First-principles data

Crystal; Symmetry; Case; Method; Remark; Energy relative to the Imm2 order with 40% unlike pairs [meV/atom]
In2Ga2AlAs5; F222; Imm2 atomic arrangement with 0% mixed pairs; PBEsol+D3(BJ); doubtful: it includes the strain energy of another functional's geometry; 2.166
InGa3AlAs5; C2; C2 order with 50% unlike pairs; r2SCAN+D3(BJ); doubtful: it includes the strain energy of another functional's geometry; -0.741